| Formula | Case | Theory | Remark | Result |
|---|---|---|---|---|
| hydroxylated monoclinic ZrO$_2$ (-111) facet with 4.5 μ-OH groups per nm² | C atom (bonded to 3 H and O) of intact adsorbed MeOH, θ = 0.75 nm⁻² | r2SCAN ΔSCF on r2SCAN+rVV10 geometries | its lab check passed, but had no case like this; a bond of the surface opens | carbon 1s ionisation energy referred to the adsorbate-free surface's vacuum level after calibration against a single measured line 291.26 eV |
| fluorinated (-111) face of monoclinic-phase HfO$_2$ carrying 18.3 fluorine atoms per square nanometer | C atom (bonded to 2 H, O and C) of intact adsorbed EtOH, θ = 0.76 nm⁻² | PBEsol ΔSCF on r2SCAN+rVV10 geometries | its lab check passed, but had no case like this; the surface is metastable, as it has a lower form; a bond of the surface opens | carbon 1s ionisation energy referred to the adsorbate-free surface's vacuum level after calibration against a single measured line 292.79 eV |
| amorphous Al$_2$O$_3$ surface with OH at an areal density of 7.2 nm⁻² | C atom (bonded to 2 H and 2 C) of intact adsorbed EtCOOH, θ = 0.90 nm⁻² | r2SCAN ΔSCF on r2SCAN+rVV10 geometries | one small patch, and a learned potential made the glass; the surface is metastable, as it has a lower form | carbon 1s ionisation energy referred to the adsorbate-free surface's vacuum level after calibration against a single measured line 291.17 eV |
| bare amorphous InGaZnO4 | C atom (bonded to H, 2 C and Ru; one of 10 alike) of intact adsorbed RuCp2, coverage 0.86 per nm² | r2SCAN ΔSCF on r2SCAN+rVV10 geometries | its lab check passed, but had no case like this; one small patch, and a learned potential made the glass; a bond of the surface opens | carbon 1s ionisation energy referred to the adsorbate-free surface's vacuum level after calibration against a single measured line 291.29 eV |
| bare Mo(110) | C atom (in C8H24N4Ta; bonded to 3 H and N; one of 8 alike) of reacted Ta(NMe2)5 (split into C8H24N4Ta (on Mo) and C2H6N (on Mo)), coverage 0.89 per nm² | PBEsol ΔSCF on r2SCAN+rVV10 geometries | its lab check passed, but had no case like this; other products may be lower; the hole is probably overscreened in this small cell; a charge-transfer final state, so the main line may lie higher | C 1s BE (vs. E$_F$, one-point calibration to experiment) 286.03 eV |
| amorphous SiO$_2$ surface with OH at an areal density of 4.1 nm⁻² | C atom (in C2F3O2; bonded to 2 O and C) of the adsorbed product of the step OH* + CF3COOH → O2CCF3* + H2O, θ = 0.69 nm⁻² | PBEsol ΔSCF on r2SCAN+rVV10 geometries | its lab check passed, but had no case like this; one small patch, and a learned potential made the glass; the surface is metastable, as it has a lower form; the product may have lower forms; less sure, as electrons probably drifted into a level that the hole pulls down | carbon 1s ionisation energy referred to the adsorbate-free surface's vacuum level after calibration against a single measured line 295.61 eV |
| bare Rh(111) | C atom (bonded to H, N and C, and to Rh of the surface; one of 2 alike) of intact adsorbed pyridine, coverage 1.01 per nm² | RPBE ΔSCF on r2SCAN+rVV10 geometries | its lab check passed, but had no case like this | C 1s BE (vs. E$_F$, one-point calibration to experiment) 284.80 eV |
| hydroxylated (0001) slab of wurtzite ZnO (bridging OH: 5.6 nm⁻²) | C atom (in C2H5S; bonded to 3 H and C) of reacted EtSH (split into C2H5S (on Zn) and H (on O)), θ = 0.92 nm⁻² | HSE06 ΔSCF on r2SCAN+rVV10 geometries | its lab check passed, but had no case like this; the slab has an unscreened polarization field; the slab's own field lowers the top's lines by roughly 0.2 eV against the substrate's; other products may be lower | carbon 1s ionisation energy referred to the adsorbate-free surface's vacuum level after calibration against a single measured line 288.59 eV |
| pristine Ru(0001) | C atom (bonded to 3 H and Ga, and to Ru of the surface; one of 3 alike) of intact adsorbed GaMe3, θ = 0.99 nm⁻² | PBEsol ΔSCF on r2SCAN+rVV10 geometries | its lab check passed, but had no case like this; at best metastable, as a reacted form is lower | C 1s BE (vs. E$_F$, one-point calibration to experiment) 283.47 eV |
| bare Pnma-NiSi(010) (shortest cell edge along b) | C atom (bonded to O and Mo, and to Si and Ni of the surface) of intact adsorbed Mo(CO)6, θ = 0.89 nm⁻² | PBEsol ΔSCF on r2SCAN+rVV10 geometries | its lab check passed, but had no case like this; the thin slab distorts; the surface is metastable, as it has a lower form; at best metastable, as a reacted form is lower; a bond of the surface opens | C 1s BE (vs. E$_F$, one-point calibration to experiment) 284.34 eV |
| gaseous tetrakis(dimethylamido)titanium (Ti(NMe2)4) | C atom (bonded to 3 H and N; one of 8 alike), molecule in vacuo | PBEsol ΔSCF on r2SCAN+rVV10 geometries | - | C 1s ionization potential (IP, relative to vacuum, aligned to one experimental line) 290.75 eV; C 1s binding energy shift relative to C bonded to 4 H in gas-phase CH$_4$ -0.09 eV |
| pristine W(110) | C atom (bonded to 3 H and Si; one of 3 alike) of intact adsorbed SiMe3Cl, θ = 0.88 nm⁻² | r2SCAN ΔSCF on r2SCAN+rVV10 geometries | its lab check passed, but had no case like this; at best metastable, as a reacted form is lower | C 1s BE (vs. E$_F$, one-point calibration to experiment) 284.38 eV |
| bare cubic TaN(100), distorted | C atom (in C4F2; bonded to C, and to N and 2 Ta of the surface) of reacted hexafluorobutadiene (split into C4F2 (on N and Ta) and 4 × F (on Ta)), coverage 0.65 per nm² | r2SCAN ΔSCF on r2SCAN+rVV10 geometries | its lab check passed, but had no case like this; the thin slab distorts; the surface is metastable, as it has a lower form; the slab is probably too thin, so it may be 0.4 eV off; other products may be lower | C 1s BE (vs. E$_F$, one-point calibration to experiment) 284.32 eV |
| pristine Ta(110) | C atom (bonded to 3 H and O) of intact adsorbed MeOH, θ = 0.81 nm⁻² | PBEsol ΔSCF on r2SCAN+rVV10 geometries | at best metastable, as a reacted form is lower | C 1s BE (vs. E$_F$, one-point calibration to experiment) 286.36 eV |
| clean CoSi$_2$(111) surface with Si–Co–Si trilayer termination | C atom (bonded to H and 2 C, and to Si of the surface) of intact adsorbed MgCp2, θ = 0.91 nm⁻² | PBEsol ΔSCF on r2SCAN+rVV10 geometries | its lab check passed, but had no case like this; partly dissociated, with a bond stretched by over 18% | C 1s BE (vs. E$_F$, one-point calibration to experiment) 284.46 eV |
| bare TiC(100) | surface C atom (bonded to 6 Ti; 2.2 Å below the surface's top heavy atom; one of 13 alike) | r2SCAN ΔSCF on r2SCAN+rVV10 geometries | its lab check passed, but had no case like this | C 1s BE (vs. E$_F$, one-point calibration to experiment) 281.57 eV; C 1s binding energy shift relative to the substrate peak 0.00 eV; C 1s CLS in the initial-state approximation, relative to the substrate peak -0.10 eV; core-hole screening contribution to the C 1s BE shift relative to the substrate signal 0.10 eV |
| clean AlN(10-10) | C atom (in CF; bonded to F, and to N and Al of the surface) of reacted CF2 (split into CF (on Al and N) and F (on Al)), θ = 1.08 nm⁻² | PBEsol ΔSCF on r2SCAN+rVV10 geometries | its lab check passed, but had no case like this; other products may be lower; less sure, as electrons probably drifted into a level that the hole pulls down | carbon 1s ionisation energy referred to the adsorbate-free surface's vacuum level after calibration against a single measured line 291.86 eV |
| p(2×2)-O/Ir(111) (0.25 ML, fcc hollow) | C atom (in C4F5; bonded to F and 2 C, and to Ir of the surface; one of 2 alike) of reacted hexafluorobutadiene (split into F (on Ir) and C4F5 (on Ir and O)), θ = 0.98 nm⁻² | r2SCAN ΔSCF on r2SCAN+rVV10 geometries | its lab check passed, but had no case like this; other products may be lower | C 1s BE (vs. E$_F$, one-point calibration to experiment) 285.57 eV |
| gaseous bis(cyclopentadienyl)dimethyltitanium (TiCp2Me2) | C atom (bonded to H, 2 C and Ti; one of 10 alike), isolated molecule | RPBE ΔSCF on r2SCAN+rVV10 geometries | - | C 1s ionization potential (IP, relative to vacuum, aligned to one experimental line) 289.97 eV; C 1s binding energy shift relative to C bonded to 4 H in gas-phase CH$_4$ -0.87 eV |
| clean RuAl(110) | C atom (in CH3; bonded to 3 H, and to 2 Ru of the surface) of reacted SiMe3Cl (split into C2H6Si (on Ru), CH3 (on Ru) and Cl (on Al and Ru)), θ = 1.00 nm⁻² | RPBE ΔSCF on r2SCAN+rVV10 geometries | its lab check passed, but had no case like this; other products may be lower | C 1s BE (vs. E$_F$, one-point calibration to experiment) 283.90 eV |
| Al$_2$O$_3$ on InGaZnO$_4$ (both amorphous) | added C atom (bonded to 1 H at 1.09 Å and 3 O at 1.39 to 1.42 Å; 0.6 Å into the amorphous InGaZnO4 from the interface) at C on O's site with added H (charge +4; spin moment 1 μB; 0.4 Å into the amorphous InGaZnO4 from the interface) in a stack | r2SCAN ΔSCF on HSE06 geometries | atoms' shifts narrowly missed their lab check; one small model of the interface; the mean of any spin-split line; includes a wider rearrangement of the stack; atoms move off their sites; a lower structure may be missing | E$_B$(C 1s) with respect to the VBM of a-InGaZnO$_4$, calibrated with a single experimental peak 287.87 eV |
| gaseous (3-aminopropyl)triethoxysilane (APTES) | C atom (bonded to 2 H and 2 C), molecule in vacuo | r2SCAN ΔSCF on r2SCAN+rVV10 geometries | - | C 1s ionization potential (IP, relative to vacuum, aligned to one experimental line) 290.18 eV; C 1s binding energy shift relative to C bonded to 4 H in gas-phase CH$_4$ -0.66 eV; initial-state component of the C 1s binding energy shift with respect to C coordinated by 4 H atoms in gaseous CH$_4$ 0.35 eV; C 1s core-level shift minus its initial-state part, relative to C bonded to 4 H in gas-phase CH$_4$ -1.01 eV |
| bare diamond(100), with symmetric dimers (2×1) | surface C atom (bonded to 4 C; 1.5 Å below the surface's top heavy atom; one of 8 alike) | r2SCAN ΔSCF on r2SCAN+rVV10 geometries | - | C 1s ionization potential (IP, relative to vacuum, aligned to one experimental line) 291.21 eV |
| (0001) face of beta-Si$_3$N$_4$ bearing 6.0 NH$_2$ and 6.0 NH species per square nanometre | C atom (in CO; bonded to O, and to N and Si of the surface) of reacted CO (turned into CH2NO (with NH2 from the slab, on Si)), θ = 0.67 nm⁻² | PBEsol ΔSCF on r2SCAN+rVV10 geometries | its lab check passed, but had no case like this; other products may be lower; less sure, as electrons probably drifted into a level that the hole pulls down | carbon 1s ionisation energy referred to the adsorbate-free surface's vacuum level after calibration against a single measured line 290.79 eV |
| gaseous 1,5-cyclooctadiene (cod) | C atom (bonded to H and 2 C; one of 4 alike), molecule in vacuo | r2SCAN ΔSCF on r2SCAN+rVV10 geometries | - | C 1s ionization potential (IP, relative to vacuum, aligned to one experimental line) 289.93 eV; C 1s binding energy shift relative to C bonded to 4 H in gas-phase CH$_4$ -0.91 eV; initial-state component of the C 1s binding energy shift with respect to C coordinated by 4 H atoms in gaseous CH$_4$ 0.38 eV; C 1s core-level shift minus its initial-state part, relative to C bonded to 4 H in gas-phase CH$_4$ -1.29 eV |
| gaseous pentamethylcyclopentadiene (C5Me5H) | C atom (bonded to 3 C; C-C 1.35 to 1.49 Å; one of 2 alike), isolated molecule | HSE06 ΔSCF on r2SCAN+rVV10 geometries | - | C 1s ionization potential (IP, relative to vacuum, aligned to one experimental line) 289.67 eV; C 1s binding energy shift relative to C bonded to 4 H in gas-phase CH$_4$ -1.17 eV |
| clean NiAl(110) | C atom (bonded to H, 2 C and Mg; one of 5 alike) of intact adsorbed MgCp2, θ = 1.08 nm⁻² | r2SCAN ΔSCF on r2SCAN+rVV10 geometries | its lab check passed, but had no case like this; partly dissociated, with a bond stretched by over 18% | C 1s BE (vs. E$_F$, one-point calibration to experiment) 284.20 eV |
| clean TiN(100) | C atom (in C8H10O2Ru; bonded to 3 H and C; 5.6 Å above the adsorbate-free surface's top heavy atom) of the adsorbed product of the step Ru(dmbd)(CO)3 → Ru(dmbd)(CO)2* + CO* (dmbd = 2,3-dimethylbutadiene), θ = 0.86 nm⁻² | r2SCAN ΔSCF on r2SCAN+rVV10 geometries | its lab check passed, but had no case like this; the product may have lower forms; the hole is probably overscreened in this small cell; a charge-transfer final state, so the main line may lie higher | C 1s BE (vs. E$_F$, one-point calibration to experiment) 285.62 eV |
| clean InP(110) | C atom (in C2H6Ga; bonded to 3 H and Ga; one of 2 alike) of reacted GaMe3 (split into C2H6Ga (on P) and CH3 (on In)), θ = 0.68 nm⁻² | r2SCAN ΔSCF on r2SCAN+rVV10 geometries | its lab check passed, but had no case like this; other products may be lower | carbon 1s ionisation energy referred to the adsorbate-free surface's vacuum level after calibration against a single measured line 288.87 eV |
| clean C54 TiSi$_2$(001) surface | C atom (in C4H10N; bonded to 2 H, N and C; one of 2 alike) of reacted Ta(NtBu)(NEt2)3 (split into C12H29N3Ta (on Si and Ti) and C4H10N (on Si and Ti)), θ = 0.64 nm⁻² | RPBE ΔSCF on r2SCAN+rVV10 geometries | its lab check passed, but had no case like this; the thin slab distorts; the surface is metastable, as it has a lower form; other products may be lower | C 1s BE (vs. E$_F$, one-point calibration to experiment) 285.71 eV |
| gaseous methyl isocyanide (CNMe) | C atom (bonded to N), molecule in vacuo | HSE06 ΔSCF on r2SCAN+rVV10 geometries | - | C 1s ionization potential (IP, relative to vacuum, aligned to one experimental line) 292.47 eV; C 1s binding energy shift relative to C bonded to 4 H in gas-phase CH$_4$ 1.63 eV |
| F/Si(100)-(2×1) (1 ML, one F per dimer atom) | C atom (in C2H6Al; bonded to 3 H and Al; one of 2 alike) of reacted AlMe3 (split into C2H6AlF (with F from the slab, on F) and CH3 (on Si)), θ = 0.85 nm⁻² | HSE06 ΔSCF on r2SCAN+rVV10 geometries | its lab check passed, but had no case like this; other products may be lower | carbon 1s ionisation energy referred to the adsorbate-free surface's vacuum level after calibration against a single measured line 289.01 eV |